First-principles data

Si(111), with one H on each top Si atom, etch step (*Si)SiH(OH)2 + HCl(g) → *SiH + SiHCl(OH)2(g) (HCl breaking the last Si-Si back bond), 1.15 nm² cell; rev-vdW-DF2//r2SCAN+rVV10 (remark: not checked against measurements); adsorption energy of the pre-reaction complex (negative if exothermic) -0.29 eV; relative energy of the separated products (separated reactants = 0) -0.74 eV; reaction energy from separated reactants to adsorbed products -1.00 eV; desorption energy E<sub>des</sub> of the volatile product 0.26 eV
α-cristobalite SiO2(101) with 4.9 single silanols per nm², etch step (*O)2SiF2 + NH3(g) → (*O)SiF2(NH2) + *OH (NH3 breaking the Si-O back bond; once the site has reacted with 1 HF), 1.63 nm² cell; HSE06-D3(BJ)//r2SCAN+rVV10 with a CCSD(T) cluster correction (remark: not checked against measurements); adsorption energy of the pre-reaction complex (negative if exothermic) -0.68 eV; energy of reaction (infinitely separated reactants to product) 0.35 eV